Calculated properties

Q: What does r2SCAN give for a (010) slab of SrGa2O4 (No. 40) (outermost layer Ga2O2, subsurface O, from the bulk band edges)?
A: The EA is 3.87 eV.

Q: What does r2SCAN+U give for a (110) slab of MnSb2O4 (No. 135) (outermost layer O, subsurface Sb and O, from the bulk band edges)?
A: The EA is 3.78 eV.

Task: estimate the HSE06 result for a (010) slab of Sr5Al2As6 (No. 55) (outermost layer half a plane of Sr, subsurface Sr and As, from the bulk band edges).
Answer: EA 1.84 eV

Q: What does r2SCAN give for the (1-10) surface of Cu4Mo5O17 (P-1) (ending in O over Cu, O and 2 O, from the bulk band edges)?
A: The EA is 4.89 eV.

Task: estimate the r2SCAN result for a (010) slab of RbV3O8 (No. 11) (outermost layer VO, subsurface O, from the bulk band edges).
Answer: EA 5.61 eV

Task: estimate the HSE06 result for the (100) surface of Bi2Se3 (C2/m) (ending in Se over Bi and Se, from the bulk band edges).
Answer: EA 4.88 eV

Task: estimate the HSE06 result for a (010) slab of Sr2NbN3 (No. 15) (outermost layer 2 Sr, subsurface 2 N, from the bulk band edges).
Answer: EA -0.45 eV

Task: estimate the HSE06 result for a (0001) slab of Al4Cr2O9 (No. 165) (outermost layer Al, subsurface 3 O, from the bulk band edges).
Answer: EA 1.52 eV

Q: What does HSE06 give for a (010) slab of LaMgB3O7 (No. 67) (outermost layer half a plane of LaO, subsurface BO, from the bulk band edges)?
A: The EA is -0.22 eV.

Task: estimate the HSE06 result for the (011) surface of SrSnO3 (Imma) (ending in half a plane of O over Sn, from the bulk band edges).
Answer: EA 4.80 eV

Task: estimate the HSE06 result for a (001) slab of CdZnSi2As4 (No. 82) (outermost layer half a plane of CdSi, subsurface 2 As, from the bulk band edges).
Answer: EA 3.10 eV

Task: estimate the HSE06 result for a (001) slab of Sr2RhF7 (No. 14) (outermost layer Sr, subsurface F, F and F, from the bulk band edges).
Answer: EA 2.11 eV

Task: estimate the r2SCAN result for the (100) surface of Ba2PtHfO6 (Fm-3m) (ending in PtHfO4 over Ba2O2, from the bulk band edges).
Answer: EA 3.63 eV

Task: estimate the r2SCAN result for a (10-14) slab of ilmenite-type ZnGeO3 (No. 148) (outermost layer O, subsurface 2 O, from the bulk band edges).
Answer: EA 4.82 eV

Q: What does HSE06 give for a (11-23) slab of huntite-type YGa3(BO3)4 (outermost layer O (out of BO), subsurface half a plane of B, Y, half a plane of O, O, O, half a plane of Ga, BO, 2 O, half a plane of O and Ga, from the bulk band edges)?
A: The EA is 1.50 eV.

Task: estimate the HSE06 result for a (10-1) slab of Ba2In2O5 (No. 15) (outermost layer Ba2O2, subsurface In2O3, from the bulk band edges).
Answer: EA 1.90 eV

Task: estimate the HSE06 result for a (02-27) slab of Ba3In4O9 (No. 155) (outermost layer Ba2In2O4 (out of Ba3In4O7), subsurface O, from the bulk band edges).
Answer: EA 2.45 eV

Task: estimate the HSE06 result for a (111) slab of TiSnO3 (No. 11) (outermost layer Sn (out of SnO), subsurface O, O, O (out of SnO) and Ti, from the bulk band edges).
Answer: EA 2.49 eV

Q: What does r2SCAN give for a (100) slab of beta-KBH4 (outermost layer H, subsurface KBH2, from the bulk band edges)?
A: The EA is 0.59 eV.

Q: What does HSE06 give for a (101) slab of Ba4Zr3TiO12 (No. 123) (outermost layer half a plane of BaO, subsurface TiO2, from the bulk band edges)?
A: The EA is 2.86 eV.

Q: What does HSE06 give for a (100) slab of Ba4PtTi2O10 (No. 64) (outermost layer half a plane of O, subsurface 2 O and Ba4PtTi2O4, from the bulk band edges)?
A: The EA is 2.28 eV.

Task: estimate the HSE06 result for a (100) slab of Li2CuO2 (No. 12) (outermost layer Li, subsurface O, from the bulk band edges).
Answer: EA 1.69 eV

Q: What does r2SCAN give for a (010) slab of KAuS5 (No. 72) (outermost layer half a plane of K, subsurface AuS2, from the bulk band edges)?
A: The EA is 2.55 eV.

Task: estimate the r2SCAN result for the (011) surface of LaY15O24 (C2) (ending in 3 O over 6 O, from the bulk band edges).
Answer: EA 1.48 eV